DFT results

Compound & Space group & Case & Functional & Remark & Reorganization energy in charge state +1, from the optimized geometry of charge state 0 [eV] & Huang–Rhys S of the final charge state +1 after a vertical transition at the geometry of charge state 0 & 1D effective phonon energy ħΩ, charge +1, +1/0 CCD [meV] & Reorganization energy in charge state 0, from the optimized geometry of charge state +1 [eV] & Huang–Rhys S of the final charge state 0 after a vertical transition at the geometry of charge state +1 & 1D effective phonon energy ħΩ, charge 0, +1/0 CCD [meV] \\
\hline
InGaZnO4 & P2/m & Os_{Ga} defect, cation-ordered structure, total magnetic moment 2 μB for q = +1 and 3 μB for q = 0 & DD-r2SCAN & a lower electronic state was found; such values missed their lab check & 1.28 & 28 & 41 & 1.24 & 35 & 31 \\